Calculated properties

| Compound | Space group | Case | Theory | Remark | Result |
|---|---|---|---|---|---|
| Ti$_{4}$Ir$_{2}$Au$_{2}$Zn (001) | I4/mmm, tetragonal | slab: large | r2SCAN meta-GGA | - | hydrogen adsorption energy calculated with the r²SCAN functional 0.37 eV; r2SCAN E$_{ad}$(OH) 0.58 eV; difference in adsorption energy (H minus OH) at the r2SCAN level -0.20 eV |
| Mg$_{2}$FeTi$_{3}$N$_{6}$ (100) | C2/m, monoclinic | - | r2SCAN meta-GGA | - | hydrogen adsorption energy calculated with the r²SCAN functional -0.32 eV; r2SCAN E$_{ad}$(OH) -0.43 eV; difference in adsorption energy (H minus OH) at the r2SCAN level 0.11 eV |
| In$_{23}$SnGeBi$_{23}$ (001) | Pm, monoclinic | slab: large | r2SCAN meta-GGA | - | hydrogen adsorption energy calculated with the r²SCAN functional 0.46 eV; chlorine adsorption energy calculated with the r²SCAN functional -0.29 eV; E$_{ads}$(H) − E$_{ads}$(Cl) (r2SCAN) 0.75 eV |
| hexagonal Co$_{3}$N (11-21) | - | - | r2SCAN meta-GGA | - | hydrogen adsorption energy calculated with the r²SCAN functional -0.78 eV |
| Ni8Zn3Ga3Sn10 | R3m | (0001) surface, slab: large | r2SCAN meta-GGA | - | hydrogen adsorption energy calculated with the r²SCAN functional -0.06 eV; r2SCAN E$_{ad}$(CO) -1.01 eV; difference in adsorption energy (H minus CO) at the r2SCAN level 0.95 eV |
| Cu$_{2}$Ni$_{8}$Te$_{9}$ (110) | P4, tetragonal | slab: large | r2SCAN meta-GGA | - | hydrogen adsorption energy calculated with the r²SCAN functional -0.79 eV |
| α-Pt$_{2}$Si | - | slab: large | r2SCAN meta-GGA | −0.58 eV on another face | hydrogen adsorption energy calculated with the r²SCAN functional -0.10 eV |
| Pd$_{5}$Te$_{6}$ (0001) | P-31m, trigonal | slab: large | r2SCAN meta-GGA | - | hydrogen adsorption energy calculated with the r²SCAN functional 0.16 eV; r2SCAN E$_{ad}$(CO) -1.28 eV; difference in adsorption energy (H minus CO) at the r2SCAN level 1.44 eV |
| CuPd$_{7}$S$_{8}$ | P2/m, monoclinic | - | r2SCAN meta-GGA | −0.47 eV and −0.19 eV on other faces | hydrogen adsorption energy calculated with the r²SCAN functional -0.63 eV |
| Cu3Au-type Pt$_{3}$Sn (111) | - | slab: large | r2SCAN meta-GGA | - | hydrogen adsorption energy calculated with the r²SCAN functional -0.71 eV; sulfur adsorption energy calculated with the r²SCAN functional -1.45 eV; E$_{ads}$(H) − E$_{ads}$(S) (r2SCAN) 0.74 eV |
| Zn5Ga16Sn3SbAs23 | P1 | (001) surface, slab: large | r2SCAN meta-GGA | - | hydrogen adsorption energy calculated with the r²SCAN functional -0.75 eV; oxygen adsorption energy calculated with the r²SCAN functional 0.76 eV; E$_{ads}$(H) − E$_{ads}$(O) (r2SCAN) -1.51 eV |
| Mn4Al7 | I4/mmm | (001) surface, slab: large | r2SCAN meta-GGA | - | hydrogen adsorption energy calculated with the r²SCAN functional -0.02 eV; nitrogen adsorption energy calculated with the r²SCAN functional -0.94 eV; E$_{ads}$(H) − E$_{ads}$(N) (r2SCAN) 0.92 eV |
| Hf$_{5}$Te$_{4}$ (110) | I4/m, tetragonal | - | r2SCAN meta-GGA | - | hydrogen adsorption energy calculated with the r²SCAN functional -0.46 eV; nitrogen adsorption energy calculated with the r²SCAN functional -0.86 eV; E$_{ads}$(H) − E$_{ads}$(N) (r2SCAN) 0.40 eV |
| GaZr$_{3}$N$_{2}$ (10-10) | P6$_{3}$/mmc, hexagonal | - | r2SCAN meta-GGA | - | hydrogen adsorption energy calculated with the r²SCAN functional -0.86 eV |
| Ni$_{3}$InN (100) | Pm-3m, cubic | slab: large | r2SCAN meta-GGA | - | hydrogen adsorption energy calculated with the r²SCAN functional -0.35 eV |
| YCu$_{3}$O$_{4}$ (110) | Pm-3n, cubic | - | r2SCAN meta-GGA | - | hydrogen adsorption energy calculated with the r²SCAN functional -1.50 eV; sulfur adsorption energy calculated with the r²SCAN functional -0.13 eV; E$_{ads}$(H) − E$_{ads}$(S) (r2SCAN) -1.37 eV |
| NiPt$_{2}$ (0001) | P-3m1, trigonal | slab: large | r2SCAN meta-GGA | - | hydrogen adsorption energy calculated with the r²SCAN functional -0.07 eV; oxygen adsorption energy calculated with the r²SCAN functional 2.29 eV; E$_{ads}$(H) − E$_{ads}$(O) (r2SCAN) -2.36 eV |
| Fe$_{7}$Co (110) | Im-3m, cubic | - | r2SCAN meta-GGA | - | hydrogen adsorption energy calculated with the r²SCAN functional -0.78 eV; nitrogen adsorption energy calculated with the r²SCAN functional -1.25 eV; E$_{ads}$(H) − E$_{ads}$(N) (r2SCAN) 0.47 eV |
| Co$_{2}$Pt$_{5}$Cu$_{2}$ (0001) | P-3m1, trigonal | slab: large | r2SCAN meta-GGA | - | hydrogen adsorption energy calculated with the r²SCAN functional -0.28 eV; r2SCAN E$_{ad}$(OOH) 4.40 eV; difference in adsorption energy (H minus OOH) at the r2SCAN level -4.68 eV |
| Cu3O2 | R-3m | (11-20) surface | r2SCAN meta-GGA | - | hydrogen adsorption energy calculated with the r²SCAN functional -0.72 eV |
| MgHf$_{2}$ZnAl$_{8}$ (001) | Pmmm, orthorhombic | slab: large | r2SCAN meta-GGA | - | hydrogen adsorption energy calculated with the r²SCAN functional -0.08 eV; nitrogen adsorption energy calculated with the r²SCAN functional -1.69 eV; E$_{ads}$(H) − E$_{ads}$(N) (r2SCAN) 1.61 eV |
| Co$_{2}$Au$_{3}$Al$_{3}$ (001) | P4/mmm, tetragonal | slab: large | r2SCAN meta-GGA | - | hydrogen adsorption energy calculated with the r²SCAN functional -0.01 eV; r2SCAN E$_{ad}$(CO) -0.64 eV; difference in adsorption energy (H minus CO) at the r2SCAN level 0.63 eV |
| NiSbAs | P213 | (100) surface, slab: large | r2SCAN meta-GGA | - | hydrogen adsorption energy calculated with the r²SCAN functional 0.21 eV; r2SCAN E$_{ad}$(CO) -0.92 eV; difference in adsorption energy (H minus CO) at the r2SCAN level 1.13 eV |
| TiSn$_{2}$ (011) | Fddd, orthorhombic | slab: large | r2SCAN meta-GGA | - | hydrogen adsorption energy calculated with the r²SCAN functional -0.03 eV; nitrogen adsorption energy calculated with the r²SCAN functional -0.56 eV; E$_{ads}$(H) − E$_{ads}$(N) (r2SCAN) 0.53 eV |
| Cu$_{9}$Sn$_{8}$ (111) | Fmm2, orthorhombic | slab: large | r2SCAN meta-GGA | - | hydrogen adsorption energy calculated with the r²SCAN functional -0.18 eV; r2SCAN E$_{ad}$(CO) -1.26 eV; difference in adsorption energy (H minus CO) at the r2SCAN level 1.09 eV |
| Sc$_{3}$TiTa$_{4}$C$_{8}$ (01-12) | R-3m, rhombohedral | - | r2SCAN meta-GGA | - | hydrogen adsorption energy calculated with the r²SCAN functional -0.64 eV |
| Fe15Co12Cu2Ga3 | P4/mmm | (001) surface, slab: large | r2SCAN meta-GGA | - | hydrogen adsorption energy calculated with the r²SCAN functional -0.40 eV; nitrogen adsorption energy calculated with the r²SCAN functional -1.52 eV; E$_{ads}$(H) − E$_{ads}$(N) (r2SCAN) 1.12 eV |
| CuNi40IrTe32 | Pm | (001) surface | r2SCAN meta-GGA | - | hydrogen adsorption energy calculated with the r²SCAN functional 0.20 eV; sulfur adsorption energy calculated with the r²SCAN functional 0.19 eV; E$_{ads}$(H) − E$_{ads}$(S) (r2SCAN) 0.01 eV |
| NbB (001) | I4$_{1}$/amd, tetragonal | slab: large | r2SCAN meta-GGA | - | hydrogen adsorption energy calculated with the r²SCAN functional -1.00 eV; nitrogen adsorption energy calculated with the r²SCAN functional -3.05 eV; E$_{ads}$(H) − E$_{ads}$(N) (r2SCAN) 2.05 eV |
| Ti$_{2}$TaC$_{2}$As$_{2}$ (0001) | P-3m1, trigonal | slab: large | r2SCAN meta-GGA | - | hydrogen adsorption energy calculated with the r²SCAN functional 0.08 eV |
| Ni3GaSb | P-6m2 | (11-20) surface, slab: large | r2SCAN meta-GGA | - | hydrogen adsorption energy calculated with the r²SCAN functional -0.71 eV |
| ThSi | I41/amd | (001) surface, slab: large | r2SCAN meta-GGA | - | hydrogen adsorption energy calculated with the r²SCAN functional -0.74 eV; nitrogen adsorption energy calculated with the r²SCAN functional -2.02 eV; E$_{ads}$(H) − E$_{ads}$(N) (r2SCAN) 1.28 eV |